Calculated properties

vdW-DF run on GeGa₄Te₇ (No. 164) finished: formation energy = -0.2 eV per atom
PBE run on ordered MnTe₀.₇₅Se₀.₂₅ (No. 166), -0.75% uniaxial strain along [0001] finished: maximum local spin moment = 4.410 Bohr magnetons